Simulation summary

## CoSi₂ [Fm-3m], freestanding 0.75-nm-thick (110)-oriented thin film, d = 4 ML, current parallel to [001], T = 300 K
DFT (r2SCAN) results
remark: not checked against measurements
ballistic conductance per width (Fermi level shifted by -0.2 eV): 6.57 G₀/nm
ballistic conductance per width (Fermi level shifted by -0.1 eV): 6.33 G₀/nm
ballistic conductance per width (Fermi level shifted by +0.1 eV): 6.78 G₀/nm
ballistic conductance per width (Fermi level shifted by +0.2 eV): 6.37 G₀/nm

## Ru [P63/mmc], free-standing 0.7 nm thick (10-10) film, 6 atomic layers, both faces Ru-terminated and cut 0.78 Å above the next layer, with 8.7 O atoms/nm² adsorbed in an ordered layer on the top face, 300 K, current along [0001]
RPBE on rescaled r²SCAN geometries results
remark: not checked against measurements; functionals differ widely on its moments
ballistic conductance per width: 6.61 G₀/nm
ballistic conductance per cross-sectional area: 0.720 ×10¹⁵ S/m²
ratio to the bulk's ballistic conductance per area: 0.437
ratio to the bulk's conductivity (at the same constant relaxation time): 0.144
share of the ballistic conductance in the majority spin channel: 57 %
ratio to the clean film's ballistic conductance (along the same crystal direction): 0.541

## Au [Fm-3m], freestanding 1.43-nm-thick (111)-oriented thin film, d = 6 ML, current parallel to [10-1], T = 300 K
PBEsol on rescaled r²SCAN geometries results
remark: not checked against measurements
ballistic conductance per width (Fermi level shifted by -0.2 eV): 16.5 G₀/nm
ballistic conductance per width (Fermi level shifted by -0.1 eV): 16.7 G₀/nm
ballistic conductance per width (Fermi level shifted by +0.1 eV): 17.2 G₀/nm
ballistic conductance per width (Fermi level shifted by +0.2 eV): 17.5 G₀/nm

## CoAl [Pm-3m], freestanding 0.71-nm-thick (100)-oriented thin film, thickness 5 atomic layers, two Al-terminated surfaces, T = 300 K, I ∥ [011]
DFT (PBEsol) results
remark: not checked against measurements
ballistic conductance per width (Fermi level shifted by -0.2 eV): 6.33 G₀/nm
ballistic conductance per width (Fermi level shifted by -0.1 eV): 7.23 G₀/nm
ballistic conductance per width (Fermi level shifted by +0.1 eV): 8.12 G₀/nm
ballistic conductance per width (Fermi level shifted by +0.2 eV): 9.01 G₀/nm

## Rh [Fm-3m], freestanding 1.21-nm-thick (110)-oriented thin film, 9 layers of atoms, upper face decorated with ordered oxygen adatoms (9.8 nm⁻²), J ∥ [001], T = 300 K
DFT (r2SCAN) results
remark: not checked against measurements; magnetic here, unlike the bulk, perhaps spuriously; functionals differ widely on its moments; another spin state competes
ballistic conductance per width: 18.1 G₀/nm
ballistic conductance per cross-sectional area: 1.16 ×10¹⁵ S/m²
ratio to the bulk's ballistic conductance per area: 0.487
ratio to the bulk's conductivity (at the same constant relaxation time): 0.247
share of the ballistic conductance in the majority spin channel: 54 %
ratio to the clean film's ballistic conductance (along the same crystal direction): 0.796

## TaP [I4₁md], freestanding 2.28-nm-thick (001)-oriented thin film, 16-atomic-layer slab, asymmetrically terminated, topmost layer Ta, 300 K, J ∥ lower-σ in-plane <100> axis
RPBE on rescaled r²SCAN geometries results
remark: not checked against measurements; functionals differ widely on its moments
ballistic conductance per width (Fermi level shifted by -0.2 eV): 10.5 G₀/nm
ballistic conductance per width (Fermi level shifted by -0.1 eV): 9.60 G₀/nm
ballistic conductance per width (Fermi level shifted by +0.1 eV): 6.61 G₀/nm
ballistic conductance per width (Fermi level shifted by +0.2 eV): 5.02 G₀/nm

## NiSi [Pnma], freestanding 0.67-nm-thick (010)-oriented thin film, 4 layers of atoms, upper face decorated with ordered hydrogen adatoms (3.5 nm⁻²), J ∥ [001], T = 300 K
PBEsol on rescaled r²SCAN geometries results
remark: not checked against measurements
ballistic conductance per width: 2.97 G₀/nm
ballistic conductance per cross-sectional area: 0.346 ×10¹⁵ S/m²
ratio to the bulk's ballistic conductance per area: 0.677
ratio to the bulk's conductivity (at the same constant relaxation time): 0.360
ratio to the clean film's ballistic conductance (along the same crystal direction): 0.712

## IrAl [Pm-3m], freestanding 1.06-nm-thick (110)-oriented thin film, 5 layers of atoms, upper face decorated with ordered hydrogen adatoms (7.9 nm⁻²), J ∥ [001], T = 300 K
RPBE on rescaled r²SCAN geometries results
remark: not checked against measurements
ballistic conductance per width (Fermi level shifted by -0.2 eV): 9.73 G₀/nm
ballistic conductance per width (Fermi level shifted by -0.1 eV): 9.02 G₀/nm
ballistic conductance per width (Fermi level shifted by +0.1 eV): 8.18 G₀/nm
ballistic conductance per width (Fermi level shifted by +0.2 eV): 7.51 G₀/nm

## NiSi₂ [Fm-3m], freestanding 1.86-nm-thick (111)-oriented thin film, atomic layers: 18, termination: Si on Ni (both faces), unrelaxed first interlayer spacing: 0.78 Å, temperature: 300 K, current direction: [10-1]
DFT (r2SCAN) results
remark: not checked against measurements
ballistic conductance per width (Fermi level shifted by -0.2 eV): 9.79 G₀/nm
ballistic conductance per width (Fermi level shifted by -0.1 eV): 11.3 G₀/nm
ballistic conductance per width (Fermi level shifted by +0.1 eV): 11.7 G₀/nm
ballistic conductance per width (Fermi level shifted by +0.2 eV): 12.8 G₀/nm

## Nb [Im-3m], free-standing 3.05 nm thick (110) film, 13 atomic layers, 300 K, current along [1-1-1]
PBEsol + non-self-consistent spin-orbit coupling on rescaled r²SCAN geometries results
remark: not checked against measurements
ballistic conductance per width (Fermi level shifted by -0.2 eV): 63.5 G₀/nm
ballistic conductance per width (Fermi level shifted by -0.1 eV): 63.0 G₀/nm
ballistic conductance per width (Fermi level shifted by +0.1 eV): 54.8 G₀/nm
ballistic conductance per width (Fermi level shifted by +0.2 eV): 51.1 G₀/nm

## Ir [Fm-3m], freestanding 0.67-nm-thick (111)-oriented thin film, 3 layers of atoms, upper face decorated with ordered fluorine adatoms (7.8 nm⁻²), J ∥ [1-21], T = 300 K
PBEsol on rescaled r²SCAN geometries results
remark: not checked against measurements
ballistic conductance per width: 14.4 G₀/nm
ballistic conductance per cross-sectional area: 1.67 ×10¹⁵ S/m²
ratio to the bulk's ballistic conductance per area: 0.827
ratio to the bulk's conductivity (at the same constant relaxation time): 0.649
ratio to the clean film's ballistic conductance (along the same crystal direction): 0.806

## RuAl [Pm-3m], freestanding 3.01-nm-thick (111)-oriented thin film, thickness 35 atomic layers, two Al-terminated surfaces, T = 300 K, I ∥ [10-1]
PBEsol on rescaled r²SCAN geometries results
remark: not checked against measurements
ballistic conductance per width: 34.5 G₀/nm
ballistic conductance per cross-sectional area: 0.889 ×10¹⁵ S/m²
ratio to the bulk's ballistic conductance per area: 0.648
ratio to the bulk's conductivity (at the same constant relaxation time): 0.418

## Al₃Sc [Pm-3m], freestanding 1.89-nm-thick (111)-oriented thin film, d = 8 ML, current parallel to [1-21], T = 300 K
DFT (r2SCAN) results
remark: not checked against measurements
ballistic conductance per width (Fermi level shifted by -0.2 eV): 10.8 G₀/nm
ballistic conductance per width (Fermi level shifted by -0.1 eV): 10.8 G₀/nm
ballistic conductance per width (Fermi level shifted by +0.1 eV): 8.41 G₀/nm
ballistic conductance per width (Fermi level shifted by +0.2 eV): 8.92 G₀/nm

## NiAl [Pm-3m], freestanding 1.07-nm-thick (111)-oriented thin film, 13 atomic layers thick, Al-terminated top and bottom, top side covered with 7.1 ordered N adatoms per nm², current in the [10-1] direction at 300 K
PBEsol on rescaled r²SCAN geometries results
remark: not checked against measurements
ballistic conductance per width (Fermi level shifted by -0.2 eV): 7.91 G₀/nm
ballistic conductance per width (Fermi level shifted by -0.1 eV): 7.73 G₀/nm
ballistic conductance per width (Fermi level shifted by +0.1 eV): 7.27 G₀/nm
ballistic conductance per width (Fermi level shifted by +0.2 eV): 7.05 G₀/nm

## Mo3Si [Pm-3n], free-standing 0.43 nm thick (100) film, 3 atomic layers, both faces Mo/Si-terminated, 300 K, current along the less conductive in-plane <100> axis
DFT (r2SCAN) results
remark: not checked against measurements; magnetic here, unlike the bulk, perhaps spuriously
ballistic conductance per width (Fermi level shifted by -0.2 eV): 5.13 G₀/nm
ballistic conductance per width (Fermi level shifted by -0.1 eV): 5.00 G₀/nm
ballistic conductance per width (Fermi level shifted by +0.1 eV): 5.08 G₀/nm
ballistic conductance per width (Fermi level shifted by +0.2 eV): 5.10 G₀/nm

## RhSi [Pnma], freestanding 0.64-nm-thick (001)-oriented thin film, atomic layers: 8, termination: Si on Rh (both faces), unrelaxed first interlayer spacing: 0.93 Å, temperature: 300 K, current direction: [010]
PBEsol on rescaled r²SCAN geometries results
remark: not checked against measurements
ballistic conductance per width: 4.35 G₀/nm
ballistic conductance per cross-sectional area: 0.530 ×10¹⁵ S/m²
ratio to the bulk's ballistic conductance per area: 1.39
ratio to the bulk's conductivity (at the same constant relaxation time): 1.47

## RhAl [Pm-3m], free-standing 1.05 nm thick (110) film, 5 atomic layers, with 8 H atoms/nm² adsorbed in an ordered layer on the top face, 300 K, current along [001]
PBEsol on rescaled r²SCAN geometries results
remark: not checked against measurements
ballistic conductance per width: 7.49 G₀/nm
ballistic conductance per cross-sectional area: 0.552 ×10¹⁵ S/m²
ratio to the bulk's ballistic conductance per area: 1.15
ratio to the bulk's conductivity (at the same constant relaxation time): 1.04
ratio to the clean film's ballistic conductance (along the same crystal direction): 0.820

## MoP [P-6m2], freestanding 0.48-nm-thick (0001)-oriented thin film, thickness 3 atomic layers, two P-terminated surfaces, T = 300 K, I ∥ [11-20]
DFT (r2SCAN) results
remark: not checked against measurements; a lower magnetic state may have been missed
ballistic conductance per width (Fermi level shifted by -0.2 eV): 8.21 G₀/nm
ballistic conductance per width (Fermi level shifted by -0.1 eV): 8.14 G₀/nm
ballistic conductance per width (Fermi level shifted by +0.1 eV): 8.05 G₀/nm
ballistic conductance per width (Fermi level shifted by +0.2 eV): 8.14 G₀/nm

## Cu [Fm-3m], freestanding 1.43-nm-thick (100)-oriented thin film, d = 8 ML, current parallel to [011], T = 300 K
PBEsol on rescaled r²SCAN geometries results
remark: not checked against measurements
ballistic conductance per width: 21.1 G₀/nm
ballistic conductance per cross-sectional area: 1.15 ×10¹⁵ S/m²
ratio to the bulk's ballistic conductance per area: 0.968
ratio to the bulk's conductivity (at the same constant relaxation time): 0.889

## W [Im-3m], free-standing 0.67 nm thick (110) film, 3 atomic layers, with 7 Cl atoms/nm² adsorbed in an ordered layer on the top face, 300 K, current along [001]
PBEsol + non-self-consistent spin-orbit coupling on rescaled r²SCAN geometries results
remark: not checked against measurements; the adsorbed atoms are so close that they probably repel and overlap
ballistic conductance per width (Fermi level shifted by -0.2 eV): 7.79 G₀/nm
ballistic conductance per width (Fermi level shifted by -0.1 eV): 7.41 G₀/nm
ballistic conductance per width (Fermi level shifted by +0.1 eV): 7.29 G₀/nm
ballistic conductance per width (Fermi level shifted by +0.2 eV): 7.69 G₀/nm

## CuAl₂ [I4/mcm], freestanding 0.57-nm-thick (110)-oriented thin film, atomic layers: 5, termination: Al on both faces, as-cut spacing to next Al layer: 1.35 Å, temperature: 300 K, transport direction: [001]
PBEsol on rescaled r²SCAN geometries results
remark: not checked against measurements
ballistic conductance per width: 6.88 G₀/nm
ballistic conductance per cross-sectional area: 0.940 ×10¹⁵ S/m²
ratio to the bulk's ballistic conductance per area: 0.822
ratio to the bulk's conductivity (at the same constant relaxation time): 0.495

## Mo [Im-3m], freestanding 1.12-nm-thick (110)-oriented thin film, 5 layers of atoms, upper face decorated with ordered nitrogen adatoms (7.1 nm⁻²), J ∥ [001], T = 300 K
RPBE on rescaled r²SCAN geometries results
remark: not checked against measurements
ballistic conductance per width (Fermi level shifted by -0.2 eV): 14.1 G₀/nm
ballistic conductance per width (Fermi level shifted by -0.1 eV): 14.0 G₀/nm
ballistic conductance per width (Fermi level shifted by +0.1 eV): 11.4 G₀/nm
ballistic conductance per width (Fermi level shifted by +0.2 eV): 12.6 G₀/nm

## PtSi [Pnma], freestanding 0.72-nm-thick (010)-oriented thin film, d = 4 ML, current parallel to [001], T = 300 K
PBEsol on rescaled r²SCAN geometries results
remark: not checked against measurements
ballistic conductance per width: 3.74 G₀/nm
ballistic conductance per cross-sectional area: 0.403 ×10¹⁵ S/m²
ratio to the bulk's ballistic conductance per area: 1.01
ratio to the bulk's conductivity (at the same constant relaxation time): 0.546

## WC [P-6m2], free-standing 0.44 nm thick (11-20) film, 3 atomic layers, 300 K, current along [1-100]
PBEsol + non-self-consistent spin-orbit coupling on rescaled r²SCAN geometries results
remark: not checked against measurements; functionals differ widely on its moments
ballistic conductance per width (Fermi level shifted by -0.2 eV): 2.40 G₀/nm
ballistic conductance per width (Fermi level shifted by -0.1 eV): 2.22 G₀/nm
ballistic conductance per width (Fermi level shifted by +0.1 eV): 2.30 G₀/nm
ballistic conductance per width (Fermi level shifted by +0.2 eV): 2.48 G₀/nm